Computed values

Q: What does r²SCAN+rVV10 give for HgTe in Pnma?
A: The formation enthalpy is -0.09 eV atom⁻¹.
In the lab, HgTe (F-43m) shows a formation enthalpy of -33.89 kJ/mol.